Al2S3 (space group Fddd) by r2SCAN shifted to the HSE06 gap -> refractive index at 589 nm (along a) 2.56, refractive index at 589 nm (along b) 2.58, refractive index at 589 nm (along c) 2.59